compound	symmetry	system	functional	remark	result
Ga$_{4}$Al$_{2}$P$_{5}$As	#156	-	MS0	-	calculated max. energy gap near E$_{F}$ 1.793 eV; calculated electronic gap between occupied and empty levels 1.793 eV
Ni$_{5}$Ga$_{2}$Sb	#139	(100) slab, 3.7 Å film	HSE06	doubtful: the average over energy may be far from the value at the Fermi level itself, and can even change the other way	DOS within ~0.2 eV of E$_{F}$ 0.344 states/eV per atom
CsTl$_{4}$I$_{5}$	#71	-	PBEsol	-	atomic volume 43.4 Å^3/atom
ZnIr$_{2}$Te$_{4}$	#141	-	PBEsol	-	calculated max. energy gap near E$_{F}$ 0.393 eV; calculated electronic gap between occupied and empty levels 0.393 eV
La$_{2}$AgAu	#31	-	PBEsol	-	LaAu–LaAg mixing energy (Pnma endmembers as reference) -3.389 meV atom⁻¹
NiAs-type AlP	-	neutral vacancy on the phosphorus sublattice (VP), 48-atom cell, P-rich	PBEsol	-	formation enthalpy 1.90 eV
A15 Cr$_{3}$Si	-	silver at the silicon position (AgSi), 1 in 8	r2SCAN+rVV10	-	substitutional energy 4.08 eV
YPd$_{6}$Cu$_{6}$	#12	neutral vacancy on the copper sublattice (VCu) (site 1 of 2), 26-atom cell	r2SCAN	-	DOS within ~0.4 eV of E$_{F}$ 0.312 states/eV per atom
Y$_{6}$GaSb$_{2}$	#189	(10$\bar{1}$0) slab, 14.1 Å film	r2SCAN	-	DOS within ~0.2 eV of E$_{F}$ 1.014 states/eV per atom
V2Te3	-	Bi substituting for Te (site 1 of 3) in a sheet, 16.7% Bi	LDA	-	DOS within ~0.4 eV of E$_{F}$ 0.682 states/eV per atom
Ca3MgPd8	Cm	neutral Mg-on-Pd antisite (site 3 of 4), 36-atom cell, from the pure elements	PBEsol	-	formation enthalpy -0.12 eV
ordered Sr$_{0.5}$Ca$_{1.5}$Zn	#99	(110) slab, 10.5 Å film	HISS	-	E$_{vac}$ − E$_{F}$ 2.93 eV